Relaxed structures from a DFT study of Ga on In's site at the P core of the 30° Shockley partial in InP (F-43m)

They can include metastable forms and reference structures, such as a clean host or a free molecule. Learned potentials proposed many of the starting structures, and made any amorphous part.

The defect in the dipole's cell (GaIn287P288, charge +2), relaxed in r2SCAN:
576
Lattice="22.3452 -20.4671 0.9988 21.172 20.4671 -0.9253 0 0 16.707" pbc="T T T"
P 13.006 9.772 -0.398
P 27.513 9.782 -0.252
In 15.432 10.62 -0.276
In 29.907 10.65 -0.339
P 15.465 13.188 -0.258
P 17.894 6.386 -0.223
P 25.141 6.375 -0.187
In 20.311 7.226 -0.185
In 27.54 7.231 -0.245
P 20.284 9.782 -0.206
In 22.697 10.629 -0.2
P 22.701 13.185 -0.165
In 17.892 14.036 -0.179
In 25.108 14.036 -0.198
P 22.809 2.966 -0.099
In 17.968 3.836 -0.148
In 25.207 3.823 -0.121
P 17.964 16.598 -0.092
P 25.134 16.591 -0.117
In 20.392 17.467 -0.066
In 22.937 0.414 0.036
In 15.832 0.446 0.057
In 20.701 -2.984 0.174
P 13.467 -0.43 0.244
In 13.539 -2.999 0.309
In 27.992 -2.996 0.253
P 30.527 -7.244 0.401
P 32.97 -3.759 0.389
In 11.176 -6.557 0.485
In 32.945 -6.352 0.495
P 11.228 -4.043 0.501
P 8.739 -7.278 0.62
In 6.353 -3.01 0.737
In 35.414 -2.972 0.831
P 6.423 -0.449 0.888
In 4.083 0.463 0.999
P 42.945 -0.438 1.085
In 40.553 0.43 1.14
P 35.647 -0.418 1.233
P 4.414 3 1.244
In 6.866 3.827 1.307
P 6.924 6.383 1.424
In 35.961 3.923 1.502
P 35.976 6.46 1.55
P 10.072 -0.589 1.647
In 9.366 7.184 1.623
P 11.91 2.762 1.743
P 33.547 3.154 1.72
In 31.141 7.297 1.707
P 31.133 9.837 1.731
In 11.795 10.651 1.67
P 14.233 6.344 1.769
P 28.76 6.395 1.837
P 16.648 9.772 1.823
In 26.312 10.636 1.844
In 14.285 3.778 1.855
In 28.802 3.844 1.904
P 21.525 6.378 1.91
In 16.655 7.208 1.854
In 23.933 7.227 1.902
P 23.906 9.782 1.886
In 19.068 10.623 1.88
P 19.09 13.185 1.913
P 26.313 13.191 1.876
In 21.506 14.04 1.931
P 19.185 2.976 1.961
P 26.421 2.967 1.972
In 21.595 3.823 1.979
P 21.566 16.6 2.019
In 23.98 17.467 1.996
P 31.309 -0.456 2.08
P 24.175 -0.445 2.124
Ga 12.208 0.387 2.079
In 19.349 0.428 2.141
In 26.566 0.416 2.098
In 33.545 0.675 2.141
In 21.945 -16.616 2.24
P 16.95 -0.426 2.185
P 19.531 -17.48 2.281
P 22.007 -14.059 2.33
In 24.426 -13.211 2.34
In 21.996 -6.391 2.341
P 21.928 -3.837 2.267
In 17.104 -2.978 2.298
In 24.339 -2.996 2.28
In 17.214 -13.173 2.389
P 24.445 -10.652 2.373
P 17.203 -10.625 2.421
In 19.615 -9.785 2.373
In 26.867 -9.813 2.421
P 26.857 -7.251 2.392
P 19.584 -7.232 2.356
In 14.752 -6.396 2.444
P 14.711 -3.842 2.402
P 29.237 -3.844 2.373
In 31.659 -2.993 2.428
In 29.279 -6.412 2.469
In 9.981 -3.069 2.482
P 31.729 -10.704 2.568
In 12.375 -9.808 2.563
P 12.357 -7.262 2.607
P 34.163 -7.235 2.608
In 7.542 -6.422 2.717
In 36.598 -6.42 2.821
P 7.577 -3.869 2.774
In 7.867 0.432 2.809
P 36.66 -3.851 2.902
In 39.109 -3.018 3.002
P 2.97 -0.44 3.095
In 0.582 0.436 3.146
P 39.363 -0.463 3.218
In 37.001 0.417 3.295
P 8.143 2.93 3.38
P 37.115 2.981 3.552
In 10.614 3.678 3.739
P 10.595 6.271 3.723
In 34.778 7.287 3.657
In 32.342 4.007 3.814
P 32.349 6.523 3.799
In 13.002 7.195 3.837
P 13.007 9.772 3.777
In 29.925 10.662 3.833
In 27.549 7.245 3.928
P 27.525 9.797 3.923
In 15.43 10.624 3.901
P 15.457 13.193 3.922
P 15.529 2.97 3.977
P 30.017 2.984 3.985
In 17.953 3.816 4.033
P 17.886 6.372 3.955
P 25.151 6.38 3.988
In 20.303 7.222 3.991
P 20.285 9.78 3.969
In 22.699 10.634 3.976
P 22.716 13.193 4.009
In 17.883 14.033 4.003
In 25.125 14.054 3.976
P 22.816 2.969 4.076
In 25.211 3.826 4.054
P 17.945 16.595 4.097
P 25.194 16.615 4.056
In 20.37 17.46 4.116
P 27.733 -0.461 4.223
P 13.135 -0.385 4.204
P 20.585 -0.436 4.216
In 15.61 0.425 4.2
In 22.978 0.419 4.208
In 30.094 0.423 4.163
P 23.132 -17.475 4.327
In 25.557 -16.615 4.337
In 18.345 -16.609 4.382
P 25.629 -14.059 4.433
In 20.807 -13.2 4.425
P 23.208 -7.242 4.438
In 18.38 -6.388 4.448
P 18.319 -3.836 4.38
P 25.564 -3.85 4.388
In 20.719 -2.988 4.35
In 27.98 -3.009 4.435
In 13.457 -2.941 4.437
P 18.394 -14.052 4.465
In 28.055 -13.218 4.503
P 28.089 -10.655 4.521
P 20.814 -10.643 4.46
In 16.004 -9.786 4.522
In 23.23 -9.8 4.457
P 15.975 -7.238 4.515
In 25.626 -6.408 4.469
P 13.603 -10.644 4.618
In 30.519 -9.82 4.636
P 30.529 -7.241 4.577
P 32.983 -3.761 4.566
In 11.114 -6.35 4.668
In 32.949 -6.355 4.671
P 11.057 -3.762 4.69
P 8.735 -7.254 4.796
In 6.438 -2.994 4.902
In 35.442 -3.007 4.993
P 6.742 -0.436 4.991
In 4.295 0.426 5.129
P 42.879 -0.445 5.279
In 40.499 0.435 5.348
In 33.547 0.668 5.328
P 35.785 -0.466 5.386
P 4.448 2.98 5.408
In 6.889 3.811 5.466
P 6.935 6.373 5.585
In 35.974 3.922 5.655
P 35.98 6.459 5.732
In 9.374 7.178 5.781
In 11.796 10.652 5.845
P 11.845 2.891 5.933
P 33.569 3.132 5.859
In 31.136 7.305 5.909
P 31.131 9.843 5.914
In 14.277 3.794 6.04
P 14.232 6.357 5.95
P 28.757 6.399 6.014
In 16.658 7.213 6.03
P 16.65 9.776 5.997
In 26.306 10.624 6.018
P 19.188 2.975 6.134
In 28.797 3.848 6.059
P 21.524 6.375 6.084
In 23.932 7.223 6.074
P 23.901 9.777 6.061
In 19.072 10.623 6.055
P 19.096 13.184 6.085
P 26.297 13.176 6.057
In 21.511 14.042 6.103
P 31.435 -0.411 6.23
P 26.417 2.967 6.15
In 21.597 3.821 6.154
P 21.575 16.602 6.184
In 23.987 17.477 6.152
P 16.936 -0.43 6.254
P 24.161 -0.446 6.322
In 19.338 0.424 6.263
In 26.549 0.416 6.306
In 21.934 -16.611 6.421
In 17.091 -2.979 6.447
P 19.518 -17.476 6.463
P 22.002 -14.055 6.508
In 24.42 -13.2 6.518
P 24.446 -10.643 6.549
P 19.581 -7.231 6.542
In 21.994 -6.392 6.524
P 14.692 -3.828 6.503
P 21.926 -3.837 6.454
P 29.253 -3.831 6.547
In 24.336 -2.998 6.463
In 12.096 0.394 6.492
In 17.216 -13.173 6.567
P 17.204 -10.624 6.607
In 19.615 -9.785 6.554
In 26.869 -9.806 6.601
P 26.863 -7.243 6.569
In 14.751 -6.386 6.591
In 29.287 -6.401 6.646
In 31.675 -2.957 6.594
P 31.732 -10.708 6.738
In 12.376 -9.812 6.698
P 12.359 -7.267 6.695
P 34.163 -7.234 6.786
In 7.525 -6.45 6.904
In 9.922 -3.099 6.916
In 36.595 -6.414 7.006
P 7.525 -3.905 6.994
P 36.646 -3.843 7.101
In 39.092 -3.002 7.189
P 3.004 -0.428 7.185
In 7.678 0.442 7.229
In 0.61 0.436 7.267
P 39.284 -0.44 7.425
In 36.907 0.478 7.531
P 8.092 2.96 7.583
P 9.932 -0.627 7.726
P 37.1 3.02 7.74
In 34.767 7.302 7.833
P 10.578 6.314 7.912
In 10.562 3.735 7.95
In 32.35 3.915 7.971
P 32.361 6.459 7.969
In 12.998 7.207 8.016
P 13.008 9.782 7.953
In 29.905 10.647 8.013
P 15.557 2.975 8.148
P 17.896 6.388 8.131
In 27.539 7.229 8.108
P 20.285 9.782 8.148
P 27.512 9.78 8.101
In 15.435 10.625 8.076
P 15.467 13.192 8.095
P 29.999 3.003 8.156
In 17.967 3.836 8.205
In 25.206 3.821 8.233
P 25.14 6.374 8.166
In 20.313 7.227 8.167
In 22.697 10.628 8.153
P 22.699 13.184 8.188
In 17.893 14.038 8.174
In 25.105 14.035 8.154
P 25.129 16.59 8.236
In 30.181 0.466 8.29
P 22.807 2.965 8.255
P 17.964 16.6 8.261
In 20.392 17.469 8.288
P 13.508 -0.475 8.447
P 20.523 -0.431 8.39
P 27.803 -0.444 8.386
In 15.85 0.44 8.377
In 22.928 0.413 8.387
P 23.142 -17.476 8.493
In 25.568 -16.616 8.496
In 20.695 -2.982 8.525
In 18.344 -16.604 8.566
P 25.634 -14.06 8.598
P 18.395 -14.049 8.646
In 20.808 -13.198 8.605
P 20.819 -10.642 8.638
In 23.234 -9.797 8.637
P 23.215 -7.24 8.616
In 18.36 -6.38 8.624
In 25.633 -6.402 8.646
P 18.287 -3.825 8.553
P 25.576 -3.842 8.564
In 13.545 -3.027 8.631
In 27.992 -2.997 8.607
In 28.065 -13.23 8.67
P 28.092 -10.663 8.695
In 15.985 -9.774 8.696
P 15.948 -7.219 8.688
P 32.97 -3.759 8.742
P 13.575 -10.616 8.795
In 30.521 -9.825 8.808
P 30.528 -7.245 8.753
In 11.175 -6.562 8.835
In 32.946 -6.352 8.847
P 11.226 -4.049 8.845
P 8.737 -7.282 8.972
In 6.347 -3.008 9.09
In 35.414 -2.971 9.184
P 6.393 -0.446 9.228
In 4.061 0.467 9.345
P 42.946 -0.437 9.439
In 40.554 0.43 9.494
P 35.648 -0.417 9.587
P 4.41 3.001 9.597
In 6.863 3.828 9.661
P 6.923 6.384 9.778
In 35.961 3.924 9.856
P 35.976 6.462 9.904
P 9.977 -0.636 9.971
In 9.363 7.193 9.976
In 11.796 10.655 10.024
P 11.896 2.92 10.077
P 33.548 3.154 10.074
P 14.246 6.382 10.122
In 31.14 7.296 10.061
P 31.132 9.836 10.085
In 14.305 3.825 10.203
P 28.759 6.394 10.191
In 16.669 7.228 10.208
P 16.654 9.787 10.177
P 23.904 9.779 10.239
In 19.075 10.631 10.234
In 26.309 10.63 10.197
P 26.305 13.184 10.229
P 19.183 2.976 10.314
P 26.419 2.966 10.326
In 21.593 3.822 10.333
In 28.801 3.843 10.258
P 21.524 6.376 10.264
In 23.932 7.225 10.255
P 19.093 13.191 10.266
In 21.509 14.044 10.285
In 23.98 17.468 10.35
P 31.31 -0.456 10.433
P 21.567 16.603 10.373
P 16.939 -0.424 10.533
P 24.167 -0.444 10.477
In 12.247 0.408 10.476
In 19.342 0.427 10.491
In 26.561 0.415 10.451
In 33.546 0.675 10.495
P 19.531 -17.48 10.635
In 21.945 -16.616 10.593
P 21.922 -3.834 10.619
In 17.098 -2.975 10.649
In 24.335 -2.996 10.633
P 22.008 -14.059 10.684
In 17.212 -13.169 10.743
In 24.428 -13.211 10.694
P 24.447 -10.652 10.726
In 19.613 -9.782 10.726
P 26.858 -7.252 10.746
P 19.579 -7.228 10.709
In 21.992 -6.389 10.695
P 29.238 -3.847 10.726
P 17.2 -10.619 10.775
In 26.869 -9.814 10.775
In 14.75 -6.392 10.795
In 29.281 -6.415 10.823
P 14.702 -3.837 10.752
In 9.963 -3.098 10.827
In 31.66 -2.993 10.781
P 31.729 -10.696 10.922
In 12.374 -9.806 10.917
P 12.355 -7.26 10.96
P 34.164 -7.232 10.961
In 7.533 -6.435 11.069
P 7.561 -3.885 11.127
In 36.6 -6.417 11.175
In 7.829 0.427 11.155
P 36.661 -3.849 11.256
In 39.111 -3.017 11.356
P 2.97 -0.439 11.452
In 0.582 0.436 11.503
P 39.365 -0.462 11.573
In 37.002 0.417 11.649
P 8.14 2.925 11.733
P 37.115 2.982 11.906
In 34.778 7.289 12.011
In 10.598 3.717 12.107
P 10.588 6.301 12.088
P 13.007 9.78 12.132
In 32.342 4.007 12.168
P 32.349 6.524 12.153
In 13.003 7.205 12.193
In 29.924 10.661 12.187
P 15.528 2.971 12.327
P 30.017 2.984 12.339
P 17.888 6.376 12.308
P 25.15 6.379 12.342
In 20.306 7.223 12.346
In 27.549 7.244 12.282
P 20.287 9.781 12.324
P 27.524 9.795 12.276
In 15.432 10.629 12.256
In 22.7 10.634 12.33
P 15.458 13.197 12.276
In 25.125 14.053 12.331
P 22.814 2.969 12.43
In 17.952 3.819 12.386
In 25.21 3.825 12.408
P 22.716 13.194 12.363
In 17.885 14.036 12.357
P 25.193 16.614 12.41
In 30.092 0.422 12.516
P 17.947 16.597 12.452
In 20.372 17.461 12.471
P 27.732 -0.461 12.574
P 20.573 -0.434 12.573
In 15.659 0.427 12.589
In 22.97 0.418 12.562
P 23.131 -17.475 12.681
In 18.345 -16.608 12.735
In 25.556 -16.615 12.692
P 18.312 -3.832 12.734
P 25.563 -3.85 12.74
In 20.715 -2.986 12.705
P 13.22 -0.431 12.72
P 18.394 -14.051 12.817
P 25.63 -14.059 12.787
In 20.807 -13.199 12.778
P 20.814 -10.642 12.812
In 23.23 -9.799 12.81
P 23.207 -7.242 12.79
In 18.375 -6.385 12.802
In 25.626 -6.408 12.821
In 13.474 -2.979 12.823
In 27.98 -3.01 12.788
In 28.057 -13.219 12.859
P 28.091 -10.655 12.876
In 16.002 -9.778 12.877
P 15.968 -7.228 12.873
P 30.53 -7.242 12.933
P 32.983 -3.761 12.92
P 13.602 -10.642 12.972
In 30.52 -9.821 12.994
In 32.95 -6.355 13.026
In 11.111 -6.349 13.022
P 11.056 -3.759 13.041
P 8.734 -7.256 13.149
In 6.438 -2.999 13.258
In 35.443 -3.007 13.347
P 6.745 -0.441 13.354
In 4.298 0.425 13.488
P 42.883 -0.445 13.637
P 35.785 -0.466 13.739
In 40.502 0.435 13.704
In 33.547 0.668 13.68
P 4.449 2.979 13.763
In 6.891 3.808 13.819
P 6.936 6.37 13.943
In 35.974 3.922 14.008
P 35.98 6.459 14.085
P 33.569 3.131 14.212
In 9.372 7.177 14.156
In 11.796 10.652 14.203
P 11.849 2.883 14.286
P 14.232 6.358 14.304
In 31.137 7.306 14.263
P 31.131 9.844 14.269
In 14.277 3.794 14.391
In 28.797 3.849 14.412
P 21.525 6.375 14.439
P 28.757 6.4 14.367
In 16.658 7.214 14.384
In 23.933 7.224 14.428
P 16.65 9.776 14.351
P 23.902 9.778 14.415
In 19.072 10.624 14.409
In 26.308 10.626 14.372
P 19.096 13.185 14.44
P 26.301 13.179 14.411
P 19.188 2.975 14.488
P 26.417 2.967 14.503
In 21.596 3.821 14.507
In 21.512 14.042 14.457
P 21.577 16.602 14.539
In 23.99 17.477 14.508
P 31.435 -0.411 14.583
In 19.344 0.425 14.635
P 16.943 -0.432 14.652
P 24.16 -0.446 14.673
In 26.548 0.416 14.658
P 19.519 -17.476 14.816
In 21.935 -16.611 14.775
P 21.925 -3.837 14.806
In 17.096 -2.982 14.811
In 24.336 -2.998 14.815
P 22.003 -14.055 14.861
In 17.216 -13.173 14.919
In 24.42 -13.201 14.872
P 24.446 -10.643 14.902
In 19.615 -9.785 14.907
P 19.581 -7.231 14.894
P 26.863 -7.243 14.921
In 21.994 -6.392 14.876
P 14.697 -3.828 14.899
P 29.253 -3.831 14.9
In 31.674 -2.957 14.947
In 12.12 0.405 14.933
P 17.203 -10.624 14.959
In 26.869 -9.806 14.955
In 14.751 -6.386 14.962
In 29.287 -6.401 15
P 31.732 -10.709 15.101
In 12.375 -9.809 15.053
P 12.358 -7.264 15.05
P 34.162 -7.234 15.142
In 7.529 -6.446 15.258
P 7.535 -3.9 15.348
In 9.934 -3.091 15.277
In 36.595 -6.414 15.361
P 36.646 -3.843 15.456
In 39.092 -3.002 15.543
P 3.015 -0.429 15.547
In 0.618 0.435 15.626
In 7.694 0.442 15.591
P 39.283 -0.441 15.778
In 36.907 0.478 15.884
P 8.098 2.958 15.938
P 9.955 -0.616 16.108
P 37.1 3.02 16.093
In 34.767 7.301 16.186
In 10.58 3.691 16.329
In 32.35 3.915 16.324
P 10.583 6.281 16.278
P 32.362 6.459 16.322
In 12.996 7.196 16.374
P 15.557 2.977 16.501
P 29.999 3.004 16.509
In 30.181 0.467 16.642
P 27.804 -0.444 16.738
P 23.143 -17.476 16.847
P 20.535 -0.432 16.752
In 18.344 -16.605 16.919
In 25.569 -16.618 16.851
P 18.295 -3.829 16.911
P 25.576 -3.842 16.916
P 25.633 -14.061 16.952
P 18.395 -14.05 16.997
In 20.808 -13.199 16.958
In 28.063 -13.231 17.025
P 28.091 -10.664 17.049
P 20.819 -10.643 16.99
In 23.234 -9.798 16.99
P 15.954 -7.227 17.049
P 23.215 -7.24 16.968
In 18.364 -6.384 16.98
In 25.633 -6.401 16.998
P 13.576 -10.617 17.148
In 15.988 -9.78 17.052
In 30.519 -9.824 17.166
